interstitial H in amorphous In-Ga-Mg oxide (In:Ga:Mg = 1:1:1) (154-atom sample no. 1) was studied in r²SCAN + transition-state theory (remark: a learned potential made the glass; not checked against measurements), where its D(H⁺)/D(D⁺) at 100 °C equals 2.0, its D(H⁺)/D(D⁺) at 200 °C equals 1.7, its D(H⁺)/D(D⁺) at 300 °C equals 1.5 and its D(H⁺)/D(D⁺) at 400 °C equals 1.4.
H interstitial defect in amorphous InGaZnO₄, cooling rate = 3 K/ps (168-atom supercell, sample 3) was studied in r²SCAN + transition-state theory (remark: a learned potential made the glass; not checked against measurements), where its D(H⁺)/D(D⁺) at 100 °C equals 3.0, its D(H⁺)/D(D⁺) at 200 °C equals 2.2, its D(H⁺)/D(D⁺) at 300 °C equals 1.9 and its D(H⁺)/D(D⁺) at 400 °C equals 1.7.